First-principles data

Q: What does PET-MAD-S 1.6 (machine-learned potential) give for Cd2Mg2STeSe2 (Amm2)?
A: The polycrystalline shear wave velocity is 1.942 km/s and the Debye characteristic temperature from elastic data is 213.4 K.

Task: estimate the DFT-PBEsol result for SrMnF6 (R-3m).
Answer: net magnetization 0.38 μB/atom

Task: estimate the DFT (LDA) result for CaSrF2 (R-3m).
Answer: second-order elastic constant C13 34.97 GPa, second-order elastic constant C33 97.36 GPa, second-order elastic constant C44 20.44 GPa, VRH Poisson's ratio 0.316, polycrystalline longitudinal sound velocity 5.024 km/s and polycrystalline shear wave velocity 2.608 km/s

Task: estimate the DFT-PBEsol result for beta-NaS (P63/mmc) (+2% biaxial strain in the (0001) plane).
Answer: (0001) out-of-plane strain -0.886 %

Task: estimate the PET-OMAD-S (machine-learned potential) result for Sr4AgAu3P2Sb2 (No. 44).
Answer: polycrystalline shear wave velocity 2.119 km/s and Debye characteristic temperature from elastic data 239.6 K

Task: estimate the DFT-PBEsol result for CaFe2O3 (calcium iron oxide) (No. 71).
Answer: density of states N(E) averaged over approximately EF ± 0.4 eV 0.652 states/eV per atom, degree of spin polarisation around EF -97.44 %, highest Γ-point phonon frequency of the simulation cell 492.2 cm^-1 and maximum site-projected spin moment 3.481 μB

Q: What does r2SCAN+D3(BJ) give for ordered Mg0.75Zn0.25O (No. 25) (remark: doubtful: it includes the strain energy of another functional's geometry)?
A: The ΔHf is -2.67 eV/atom.

Task: estimate the DFT-PBEsol result for Ag4Hg2Si2Te5Se3 (P1).
Answer: theoretical density 6.495 g/cc, ⟨dNN⟩ 2.497 angstrom, length of lattice vector a 7.160 angstrom, b-axis length 7.355 angstrom, c lattice constant 8.564 angstrom and mean bond length at the Te site for 4-fold coordination 2.707 angstrom